Calculated properties

crystal; space group; system; theory; migration barrier for O by vacancies along the easiest path, by a learned potential [eV]
orthorhombic LiNiMnO4; Imma; ion: O, by: vacancy, directions: 1; a learned potential (on structures that it relaxed and DFT didn't); 1.67